DFT results

When a free-standing 1.76 nm thick (11-20) film of TaN (P-6m2) (12 atomic layers) is calculated with DFT (r2SCAN) (remark: magnetic here, unlike the bulk, perhaps spuriously), the electronic density of states at the Fermi energy, N(EF) is 0.168 states/(eV atom). When a free-standing [111] nanowire (d = 0.85 nm) of Cu (Fm-3m) (31-atom repeat unit) is calculated with PBEsol on rescaled r2SCAN geometries, the electronic density of states at the Fermi energy, N(EF) is 0.468 states/(eV atom). We ran r2SCAN on PBEsol geometries on randomly distributed substitutional Al on Zr sites in ZrN (Fm-3m) (12% of Zr sites, equivalent to 5.8 per 100 total lattice sites) and found that its electronic density of states at the Fermi energy, N(EF) is 0.29 states/(eV atom). We ran DFT-PBEsol on Cu lattice sites left vacant at random in CuAl2 (I4/mcm) (9% of Cu sites, equivalent to 2.9 per 100 total lattice sites) and found that its electronic density of states at the Fermi energy, N(EF) is 0.35 states/(eV atom). When randomly distributed substitutional Cl on C sites in TiC (Fm-3m) (24% of C sites, equivalent to 12.0 per 100 total lattice sites) is calculated with LDA on PBEsol geometries, the electronic density of states at the Fermi energy, N(EF) is 0.39 states/(eV atom). When a free-standing [111] nanowire (d = 0.47 nm) of Ag (Fm-3m) (7-atom repeat unit) is calculated with PBEsol on rescaled r2SCAN geometries (remark: run without spin, though it may be magnetic), the electronic density of states at the Fermi energy, N(EF) is 0.964 states/(eV atom). We ran DFT (r2SCAN) on an unsupported (100) film with a thickness of 0.44 nm, made of Ru2Si (Pnma) (10 atomic layers, Ru termination top and bottom, bulk-truncated d12(Ru–Si) = 0.18 Å) (remark: magnetic here, unlike the bulk, perhaps spuriously; functionals differ widely on its moments; a lower magnetic state may have been missed) and found that its electronic density of states at the Fermi energy, N(EF) is 0.674 states/(eV atom). We ran r2SCAN on PBEsol geometries on randomly distributed substitutional Si on Ni sites in NiSi (Pnma) (12% of Ni sites, equivalent to 6.2 per 100 total lattice sites) (remark: a cell changed shape, which a film might not allow) and found that its electronic density of states at the Fermi energy, N(EF) is 0.32 states/(eV atom).